Simulation summary

orthorhombic Sr2Pt2Si5Ge (Amm2, #38); r²SCAN; crystallographic density D_x 6.854 g/cc; average nearest-neighbor distance 2.598 Å; length of lattice vector a 6.149 Å; lattice constant b 6.141 Å; c-axis length 9.989 Å; average distance d_avg from Ge to the 4 nearest atoms 2.618 Å
rhombohedral La6MoO12 (lanthanum molybdenum oxide) (R-3, #148), +1.5% biaxial strain in (10-10), no Poisson relaxation; HSEsol; calculated E_g^dir 3.761 eV
SrZn2P2 (P-3m1); r²SCAN; conduction-band effective mass 0.33 m_0
ZrMo2C2 (Immm); r²SCAN; crystallographic density D_x 7.592 g/cc; average nearest-neighbor distance 2.154 Å; length of lattice vector a 3.154 Å; lattice constant b 4.185 Å; c-axis length 10.18 Å; average Mo-site bond length (4 nearest neighbors) 2.119 Å
rhombohedral NaErSe2 (sodium erbium selenide) (R-3m, #166); HSE06; maximum atom-resolved spin moment 3.004 μB
tetragonal Hf-Zr-Ag compound HfZr2Ag (P4/mmm, #123); BEEF-vdW; density of electronic states g(E) within roughly 0.2 eV on either side of the Fermi level 0.861 states/eV per atom; average Fermi velocity 2.689 10⁵ m/s
cubic Rb2TaCl6 (rubidium tantalum chloride) (Fm-3m, #225); r2SCAN+SOC (remark: doubtful: the average over energy may be far from the value at the Fermi level itself, and can even change the other way); density of electronic states g(E) within roughly 0.2 eV on either side of the Fermi level 0.933 states/eV per atom
cubic Nb-Mn-Al compound NbMn4Al (F-43m, #216); r²SCAN; average volume per atom 15.6 Å³ per atom